First-principles data

Compound & Space group & Method & Remark & ΔE_mix vs. Fm-3m Co and Fm-3m Cu [meV atom⁻¹] \\
\hline
CoCu & P4/mmm & RPBE & doubtful: the cell and its end members may not have kept one structure & 159.1 \\